Computed values

Formula	Symmetry	Case	Method	Remark	Principal ³³S hyperfine value (smallest in size) [MHz]	Principal ³³S hyperfine value (middle in size) [MHz]	Principal ³³S hyperfine value (largest in size) [MHz]
α-quartz silicon(IV) oxide	P3₂21, #154	Ge atom occupying a Si lattice site adjacent to a S atom occupying an O lattice site, charge -1, spin 1/2, about C1 symmetry, nucleus: S with 1 Si at 2.03 Å and 1 Ge at 2.39 Å, part of the defect, 2.39 Å from the atom with the most spin	HSE06	a lower, rearranged state exists; the isotropic part lacks core polarization	16.7	16.9	115